{"compound": "La3Ta2N5Se2", "space_group": "I4/mmm, #139", "method": "r²SCAN", "remark": "has imaginary modes", "electronic part of the relative permittivity (εel)": 11.1, "index of refraction": 3.33, "birefringence": 0.430, "optical reflectivity at photon energies below Eg": 0.289, "electronic polarizability [Å³ per formula unit]": 37.4, "frequency of the highest polar LO mode [cm^-1]": 984}
{"compound": "CdCON2H4Cl2", "space_group": "P-1, #2", "method": "HSE06", "electronic part of the relative permittivity (εel)": 2.80, "index of refraction": 1.67, "birefringence": 0.097, "optical reflectivity at photon energies below Eg": 0.063, "electronic polarizability [Å³ per formula unit]": 12.6}
{"compound": "Bi5O7I", "space_group": "C2/m", "method": "HSE06", "electronic part of the relative permittivity (εel)": 5.56, "index of refraction": 2.36, "birefringence": 0.149, "optical reflectivity at photon energies below Eg": 0.163, "electronic polarizability [Å³ per formula unit]": 35.0}
{"compound": "delta-Ho2S3", "method": "HSE06", "electronic part of the relative permittivity (εel)": 5.77, "index of refraction": 2.40, "birefringence": 0.015, "optical reflectivity at photon energies below Eg": 0.170, "electronic polarizability [Å³ per formula unit]": 17.1}
{"compound": "VCl3", "space_group": "P-1, #2", "method": "r2SCAN+U+rVV10 and HSE06", "electronic part of the relative permittivity (εel)": 3.62, "ionic dielectric constant ε_ion": 2.02, "index of refraction": 1.90, "birefringence": 0.224, "optical reflectivity at photon energies below Eg": 0.097, "electronic polarizability [Å³ per formula unit]": 10.3}
{"compound": "Na2CS3", "space_group": "C2/c", "method": "HSE06", "electronic part of the relative permittivity (εel)": 3.54, "index of refraction": 1.88, "birefringence": 0.326, "optical reflectivity at photon energies below Eg": 0.094, "electronic polarizability [Å³ per formula unit]": 14.1}
{"compound": "Li2VO2(PO4)", "space_group": "Pna2_1, #33", "method": "HSE06", "electronic part of the relative permittivity (εel)": 3.12, "index of refraction": 1.77, "birefringence": 0.063, "optical reflectivity at photon energies below Eg": 0.077, "electronic polarizability [Å³ per formula unit]": 10.0}
{"compound": "NaBe2(BO3)F2", "space_group": "C2", "method": "HSE06", "electronic part of the relative permittivity (εel)": 2.10, "index of refraction": 1.45, "birefringence": 0.090, "optical reflectivity at photon energies below Eg": 0.033, "electronic polarizability [Å³ per formula unit]": 6.02}
{"compound": "BaTb2PdO5", "space_group": "P4/mbm, #127", "method": "r²SCAN", "electronic part of the relative permittivity (εel)": 5.12, "ionic dielectric constant ε_ion": 17.6, "index of refraction": 2.26, "birefringence": 0.128, "optical reflectivity at photon energies below Eg": 0.150, "electronic polarizability [Å³ per formula unit]": 17.4}
{"compound": "CrP3O9", "space_group": "P2_1/c, #14", "method": "r2SCAN+U and HSE06", "electronic part of the relative permittivity (εel)": 2.38, "ionic dielectric constant ε_ion": 2.00, "index of refraction": 1.54, "birefringence": 0.026, "optical reflectivity at photon energies below Eg": 0.046, "electronic polarizability [Å³ per formula unit]": 14.4}
{"compound": "Ba2ZrSnO6", "space_group": "Fm-3m, #225", "method": "HSE06", "electronic part of the relative permittivity (εel)": 4.09, "index of refraction": 2.02, "birefringence": 0.000, "optical reflectivity at photon energies below Eg": 0.114, "electronic polarizability [Å³ per formula unit]": 17.5}
{"compound": "MgTeO4", "space_group": "P2/c, #13", "method": "r²SCAN", "electronic part of the relative permittivity (εel)": 3.60, "ionic dielectric constant ε_ion": 6.08, "index of refraction": 1.90, "birefringence": 0.159, "optical reflectivity at photon energies below Eg": 0.096, "electronic polarizability [Å³ per formula unit]": 7.32}
{"compound": "SrSi2O5", "space_group": "Cmce, #64", "method": "r²SCAN", "electronic part of the relative permittivity (εel)": 3.19, "ionic dielectric constant ε_ion": 9.22, "index of refraction": 1.79, "birefringence": 0.042, "optical reflectivity at photon energies below Eg": 0.080, "electronic polarizability [Å³ per formula unit]": 8.27}
{"compound": "α-ZrNI", "space_group": "Pmmn, #59", "method": "r2SCAN and r2SCAN+rVV10", "electronic part of the relative permittivity (εel)": 5.96, "ionic dielectric constant ε_ion": 9.60, "index of refraction": 2.44, "birefringence": 0.486, "optical reflectivity at photon energies below Eg": 0.175, "electronic polarizability [Å³ per formula unit]": 10.8}
{"compound": "weberite-type Ca2Sb2O7", "method": "r²SCAN", "electronic part of the relative permittivity (εel)": 3.65, "ionic dielectric constant ε_ion": 12.9, "index of refraction": 1.91, "birefringence": 0.018, "optical reflectivity at photon energies below Eg": 0.098, "electronic polarizability [Å³ per formula unit]": 15.7}
{"compound": "Ca2GeO4", "space_group": "Pnma, #62", "method": "HSE06", "electronic part of the relative permittivity (εel)": 2.86, "index of refraction": 1.69, "birefringence": 0.048, "optical reflectivity at photon energies below Eg": 0.066, "electronic polarizability [Å³ per formula unit]": 9.25}